Calculations on Ag1 Cr2 S4 in I41/amd, No. 141 with HSEsol yield a highest spin magnetic moment among all atomic sites of 3.011 μ_B.
Calculations on the (010) surface of Ag2SnSe3 in Fdd2 (12.8 Å film) with MS0 yield a theoretical band gap of 0.5 eV. Experiment gives bulk Ag2SnSe3 (phase not stated) a band gap of 0.81 eV (293 K, photoelectric gap, photoconductivity).
With HSEsol, we obtain for a (10-10) film of Y2RhGa3 (about 14 Å thick (on the ordered crystal's own axes), with Al for the outermost Ga) a theoretical band gap of 0.0 eV.
With HSE06, we obtain for Ge1 Ni1 Pd5 Si2 (010) in Amm2, No. 38 (11.3 Å slab) (remark: doubtful: it includes the strain energy of another functional's geometry) a surface formation energy of 1.5 J m-2.
Calculations on Ti4Zn2AlGa5 in Cm with r²SCAN+D3(BJ)-ATM (remark: doubtful: it includes the strain energy of another functional's geometry) yield a formation energy per atom of -0.5 eV atom⁻¹.
Calculations on SrTiF5 in C2/c with r²SCAN yield a lattice parameter a of 6.800 angstrom, a cell length b of 7.229 angstrom and a c of 7.583 angstrom.
Calculations on the (010) surface of Sc3Mn2PdGe3 in Amm2 (22.5 Å film) with HSE03 (remark: not the ground state) yield a density of electronic states g(E) within roughly 0.2 eV on either side of the Fermi level of 0.353 states/eV per atom, a near-EF spin polarization of 13.03 % and a highest spin magnetic moment among all atomic sites of 4.123 μ_B.
Calculations on the (10-10) surface of Pd2Ga2Al in P-3m1 (11.0 Å film) with r²SCAN yield a work function of 4.7 eV.
With PET-MAD-S 1.6 (machine-learned potential), we obtain for Al2 In3 P5 (010) in C2/m, No. 12 (7.5 Å slab) a surface formation energy of 0.7 J m-2.
With HSE06, we obtain for Al4 Mo3 Nb1 in I4mm, No. 107 a theoretical band gap of 0.0 eV.
With PBEsol, we obtain for Au substituting for Pt (site 3 of 4) in MnFe4Pt4Ni in P4mm (25% Au) (remark: not the ground state) a density of electronic states g(E) within roughly 0.4 eV on either side of the Fermi level of 0.851 states/eV per atom, a near-EF spin polarization of -38.24 %, a net spin magnetization integrated over the cell of 16.47 μ_B and a highest spin magnetic moment among all atomic sites of 3.398 μ_B.
Calculations on Br6 Ga2 Pb1 in R3, No. 146 with r²SCAN+D3(BJ) yield a volume of 33 Å³ per atom.